First-principles data

We ran DFT-PBEsol on the band of the Si-O stretch of O bonded to Hf and Si (mixed with the symmetric Hf-O stretch of O bonded to Hf and Si; the higher in wavenumber of 2 such; one mode per cell) at the reacting site after the step O-H* + O-HfBr3* → (O)2HfBr2* + HBr (earlier: HfBr4 binds at O-H and loses Br as HBr) on amorphous SiO₂ slab bearing 4.1 OH per square nanometer of surface (1.5 nm² cell) (remark: not checked against measurements; one small patch, and a learned potential made the glass; the product may have lower forms) and found that its infrared band strength per cell for out-of-plane polarisation is 370 km/mol.